PBEsol on r2SCAN+rVV10 geometries predicts that Ruddlesden-Popper Sr$_{2}$TiO$_{4}$ with 2 Sr replaced by Pb per 4 formula units (lowest arrangement found, stress-free, space group P-1, the ideal Ruddlesden-Popper cell's axes a ≤ b) (remark: not checked against measurements) has a mean Born effective charge of Sr along a of 2.41 e, a mean Born effective charge of Sr along b of 2.43 e, a mean Born effective charge of Sr along c of 2.83 e, a mean Born effective charge of Pb along a of 3.31 e, a mean Born effective charge of Pb along b of 3.06 e and a mean Born effective charge of Pb along c of 3.18 e. r2SCAN+rVV10 gives the reaction O-H* + Si(OEt)4 → O-Si(OEt)3* + EtOH (first ligand exchange) on α-cristobalite SiO$_{2}$(101) surface with a single-silanol density of 4.9 nm⁻² (surface cell area 1.63 nm²) a length of the new Si-O bond in the product of 1.62 Å. r2SCAN+rVV10 gives a (11$\bar{2}$0)-cut slab of B4 (wurtzite, P63mc) AlN with 12 cationic layers and vacuum on both sides (pristine surface) (remark: not checked against measurements) a spacing between cation layers 1 and 2 (counted from the surface, mean of both faces) of 1.319 Å, a spacing between cation layers 2 and 3 (counted from the surface, mean of both faces) of 1.611 Å, a spacing between cation layers 3 and 4 (counted from the surface, mean of both faces) of 1.536 Å, a spacing between cation layers 4 and 5 (counted from the surface, mean of both faces) of 1.557 Å, a spacing between cation layers 5 and 6 (counted from the surface, mean of both faces) of 1.550 Å and a spacing between cation layers 6 and 7 (counted from the surface, mean of both faces) of 1.553 Å. rev-vdW-DF2 gives O$_{2}$(ads) → 2 O(ads) on Rh(111) with 6.0 preadsorbed Cl atoms per nm² (1.01 nm² surface supercell) (remark: this method missed its lab check on clean surfaces' barriers; any barrier to entering the layer is left out) an energy of the transition state relative to the gas-phase reactant of -0.99 eV. LAK + Landauer transport predicts that Mg substituting for Sc at the Σ5 (210)[001] symmetric tilt grain boundary in L12 Al$_{3}$Sc (solute coverage of 0.89 nm⁻²) (remark: the same calculation in r2SCAN missed its lab check on pure metals' clean boundaries; may not be converged) has a specific resistance added to the clean boundary's of 0.25 fΩ m², a specific resistance of 1.81 fΩ m², a mean electron reflection probability of 51.0 % and a Landauer conductance per area of 0.2814 ×10¹⁵ S/m². optB88-vdW//r2SCAN+rVV10 predicts that the reaction Mo(MeCp)(CO)2(NO) → O* + C8H7MoNO2* (Mo(MeCp)(CO)2(NO) = dicarbonyl(methylcyclopentadienyl)(nitrosyl)molybdenum) at a full inhibitor layer of bis(dimethylamino)dimethylsilane (bound by SiMe2(NMe2)2 → SiC6H17N2* + ½ H2; 2.0 per nm²), less one molecule per cell, on bare Mo(110) (1.54 nm² cell) (remark: not checked against measurements; from a constrained structure, not a true saddle) has a transition-state energy (relative to the separated reactants) of -7.08 eV and a shift of the transition-state energy by the inhibitor (inhibited less uninhibited surface, each at its best site) of -1.10 eV. r2SCAN+rVV10 on rev-vdW-DF2 geometries predicts that an ordered monolayer of the silanetriol C12H28O3Si (O-H* + R-Si(OH)3 → O-Si(OH)2R* + H2O, R = dodecyl) on β-Si$_{3}$N$_{4}$(0001) terminated with 6.0 OH nm⁻² and 6.0 NH nm⁻² (remark: not checked against measurements; the silanes aren't cross-linked; a small difference, which magnifies errors) has a reaction energy per added molecule (on going from 2.00 to 4.00 per nm², negative if favourable) of -0.9 eV. r2SCAN gives the V_O-2H complex in a-InGaZnO with In:Ga:Zn = 2:1:2 (7 potential electron traps sampled, Fermi level at the conduction band bottom) (remark: a learned potential made the glass; not checked against measurements) a share of sites whose stable charge is +2 of 100 %. HSEsol gives a zinc–zinc defect pair (Zn$_{Ga}$–Zn$_{Ga}$) in indium gallium zinc oxide (InGaZnO$_{4}$) in P2/m, no. 10 (cations ordered, energetically most favourable configuration at each charge) (remark: not checked against measurements) a relaxation volume (charge +1, Fermi level at the valence band top) of 4.7 Å³ and a relaxation volume (charge +1, Fermi level at the conduction band bottom) of 8.3 Å³. r2SCAN gives wurtzite-type GaN with scandium substituted on 25% of the cation sites ((0001) layer biaxially strained by 0%, one Ga$_{36}$Sc$_{12}$N$_{48}$ quasirandom cell, no configurational averaging) (remark: the same calculation in r2SCAN+rVV10 missed its lab check) an optical permittivity perpendicular to c of 5.66 and an optical permittivity along c of 5.82. HSE06 on r2SCAN+rVV10 geometries gives wurtzite GaN with Ca on 8.33% of the cation sites and Hf on 8.33% of the cation sites (stress-free, one quasi-random Ga40Ca4Hf4N48 cell) (remark: this method missed its lab check) a calculated band gap (counting any defect levels) of 2.94 eV. PBE0-D3(BJ)//ωB97X-D3(BJ) gives the gas-phase dissociative electron attachment e⁻ + InCl2(NMe2) → InCl(NMe2)⁻ + Cl (remark: not checked against measurements) a thermochemical threshold energy at 0 K of 1.20 eV. scalar-relativistic MP2 gives the P + Ca system (two neutral atoms in free space) (vs. E$_{cm}$, classical scattering on the repulsive part of V(r), lowest state found) (remark: not checked against measurements) a momentum-transfer cross section (at 100 eV) of 3.36 Å², a momentum-transfer cross section (at 300 eV) of 1.92 Å², a momentum-transfer cross section (at 1000 eV) of 0.830 Å² and a momentum-transfer cross section (at 3000 eV) of 0.361 Å². rev-vdW-DF2 gives SiCl$_{2}$ adsorbed on the Si-terminated TiSi(210) surface (b < c < a) a shortest bond from adsorbate Cl to surface Ti of 2.59 Å, a shortest bond from adsorbate Si to surface Ti of 2.42 Å, a shortest bond from adsorbate Si to surface Si of 2.75 Å and a Cl-Si bond length within the adsorbate of 2.23 Å. r2SCAN on HSE06 geometries gives magnesium incorporated on the silicon sublattice (Mg$_{Si}$) in 4H-SiC (4H polytype, charge +1, spin 3/2, on the quasi-cubic site of Si, about C3v symmetry, nucleus: Si with 4 C at 1.86 to 1.88 Å, 1.86 Å from the atom with the most spin, mean of 6 alike) a net spin on the atom (in its Voronoi cell) of 0.002 electrons. rev-vdW-DF2 on r2SCAN+rVV10 geometries predicts that one K atom on defect-free freestanding single-layer 1T-HfSe$_{2}$ (remark: the same calculation in r2SCAN+rVV10 missed its lab check; may not be converged) has an energy relative to the free atom (at the transition state for passing through) of 3.12 eV. harmonic transition-state theory on optB88-vdW//rev-vdW-DF2 predicts that the reaction CH3CHO* → CH3CO* + H* on Ru(10-15) (remark: the same calculation in rev-vdW-DF2 missed its lab check on barriers) has a log10 of the forward rate constant in s⁻¹ (200 °C) of 13.0, a log10 of the forward rate constant in s⁻¹ (300 °C) of 13.1, a log10 of the forward rate constant in s⁻¹ (400 °C) of 13.1, a log10 of the backward rate constant in s⁻¹ (300 °C, per site at unit coverages) of 9.4 and a log10 of the reaction probability per collision from the gas (300 °C) of 0.0. r2SCAN gives a copper–silicon defect pair (Cu$_{i}$–Si$_{Hf}$) in monoclinic HfO$_{2}$ in P2$_{1}$/c, no. 14 (C1 geometry, q = +3) a bond length Si-O (the shortest at the defect) of 1.656 Å and a net spin moment of 0 μB. scalar-relativistic CCSD(T) gives the I + Tl system (two neutral atoms in free space) (state: lowest found, energy reference: free atoms) (remark: not checked against measurements) an interaction energy (0.45 Å apart) of 6415.4 eV, an interaction energy (0.5 Å apart) of 4670.5 eV, an interaction energy (0.6 Å apart) of 2636.7 eV, an interaction energy (0.7 Å apart) of 1538.7 eV, an interaction energy (0.8 Å apart) of 939.6 eV and an interaction energy (0.9 Å apart) of 594.5 eV. HSE06 + Boltzmann transport with a constant mean free path predicts that Mo5Ge3C in P63/mcm (r2SCAN structure) (remark: not checked against measurements) has a transverse orbital magnetoresistance Δρ/ρ (averaged over three axes, with field times mean free path at 100 T nm) of 1.8 %, a transverse orbital magnetoresistance Δρ/ρ (averaged over three axes, with field times mean free path at 1000 T nm) of 62 %, a longitudinal orbital magnetoresistance Δρ/ρ (averaged over three axes, with field times mean free path at 100 T nm) of 0.69 % and a longitudinal orbital magnetoresistance Δρ/ρ (averaged over three axes, with field times mean free path at 1000 T nm) of 16 %. PBEsol gives the SnS monolayer (SnS structure type) (initially polar structure relaxed at +4% zigzag strain and fixed armchair cell length) (remark: not checked against measurements; the polar form is unstable; another form is lower than the polar one) a valence band maximum relative to the vacuum above of -4.598 eV and a conduction band minimum relative to the vacuum above of -3.508 eV. r2SCAN on r2SCAN+rVV10 geometries predicts that an O atom (in C6H15O3Si; bonded to C and Si; one of 3 alike) of the adsorbed product of the step Si-H* + Si(OEt)4 → Si-Si(OEt)3* + EtOH on Si(100)-(2×1), with one H on each dimer atom (coverage 0.85 per nm²) (remark: the product may have lower forms) has a Bader charge of O (ground state) of -1.39 e, a Bader charge of O (with the core hole, counting its charge) of -0.79 e, an adsorbate's gain of Bader electrons with the core hole (which overstates the charge transfer) of 0.55 and a range of the initial-state O 1s shifts over the like atoms (highest less lowest) of 0.06 eV. HSE06 (relaxed in HSE06) predicts that substitutional F on the O site in amorphous In-Ga-O (In:Ga = 1:5) (O site initially coordinated by four Ga (1.89, 1.93, 2.06, 2.28 Å), Fermi level at the CBM, chemical potentials from ½F$_{2}$ and ½O$_{2}$) (remark: a learned potential made the glass; not checked against measurements; one site in one model; includes a lasting rearrangement of the glass) has a formation energy (charge +1) of -0.92 eV and a formation energy (charge -1) of 0.63 eV. r2SCAN gives a Zn atom (bonded to 5 O; 3.97 Å from the defect) at interstitial H (charge -1; as H on metal; nearest metals In at 2.0 Å, In at 2.0 Å, In at 2.3 Å, Zn at 3.0 Å and Zn at 3.0 Å) in amorphous In-Ga-Zn oxide (In:Ga:Zn = 4:2:3) (remark: such values missed their lab check; a learned potential made the glass; usually not the lowest form at this charge; includes a lasting rearrangement of the glass) a quadrupole coupling C_Q of ⁶⁷Zn of -17.9 MHz and a field-gradient asymmetry η of 0.64. ωB97M-V//r2SCAN+rVV10 gives the reaction SiH2(g) + H* → SiH3* (insertion in a surface bond) at a surface Ge atom on Ge(110)-H surface (surface cell area 1.36 nm²) (remark: not checked against measurements; a structure isn't fully relaxed) a reaction energy (from the separated reactants to the product) of -2.76 eV. r2SCAN gives a Si dangling bond (backed by two Si and one O) with added CH3 near the interface of HfO2/SiO2 on Si(001) (depth 0.6 Å in the Si, upper (001) face against SiO$_{2}$, interface 1) (remark: one site in one model; shallow levels aren't counted; a lower structure may be missing) a stable charge across the gap of Si of 0.00 e. r2SCAN+rVV10 gives the rutile modification of TiO$_{2}$ ((100)-oriented film under +1% biaxial strain, space group C2/m) (remark: not checked against measurements; its symmetry isn't settled) a mean bond length of Ti of 1.960 Å, a shortest bond of Ti of 1.940 Å, an effective coordination number of Ti of 6, a largest displacement of Ti from its ideal site of 0.03 Å and a largest displacement of O from its ideal site of 0.03 Å. PBE0-D3(BJ)/SMD//B3LYP-D4 with no outer waters gives the aqueous conversion of [Ni(NO3)(OH)(H2O)4] (octahedral, triplet, ligand bound by 1 O) to [Ni(NO3)(OH)(H2O)3] (square pyramidal, triplet, ligand bound by 1 O) (balanced by liquid water; ligand, in any protonation state: nitrate) (remark: not checked against measurements) a standard Gibbs energy change at 25 °C of 8.5 kJ/mol. r2SCAN gives the Sc-Rh-In compound Sc$_{5}$Rh$_{2}$In$_{4}$ in Pbam, no. 55 (structure optimized with r2SCAN, axes chosen so that b > a > c) a mean Fermi velocity of 4.37 ×10⁵ m/s. HSE06 ΔSCF on r2SCAN geometries predicts that an O atom (neighbours Ga at 1.87 Å (which has 4 O), Ga at 1.91 Å (4 O), Ga at 1.93 Å (5 O); 2.3 Å from the defect) at an O vacancy (charge +2; the missing O was bonded to 3 Ga; nearest metals Ga at 2.0 Å, Ga at 2.1 Å, Ga at 2.7 Å, Ga at 3.0 Å and Ga at 3.0 Å) in glassy Ga$_{2}$O$_{3}$ (remark: not checked against measurements; a learned potential made the glass; without the cell's charged background, about 0.2 eV higher per unit of positive charge) has a core-level O 1s binding-energy shift (relative to its element's mean in the defect-free film) of 0.73 eV. PBEsol on r2SCAN geometries gives gold hopping between interstitial positions in titanium nitride (TiN) in Fm$\bar{3}$m, no. 225 (remark: not checked against measurements) a migration barrier (in all three dimensions) of 1.64 eV, a solution energy at the highest saddle (against bulk Au) of 13.75 eV, an energy of the true interstitial above the lowest form, where it takes a host atom's site of 1.38 eV and a migration barrier as a true interstitial, never resting on a host atom's site of 0.26 eV. r2SCAN+rVV10//rev-vdW-DF2 predicts that MoF$_{2}$(a) + H(a) → MoF(a) + HF(a) on tetragonal MoSi$_{2}$(112) (Si-terminated) (remark: the same calculation in rev-vdW-DF2 missed its lab check; the surface itself rearranges) has an activation barrier from the separately adsorbed reactants of 0.52 eV.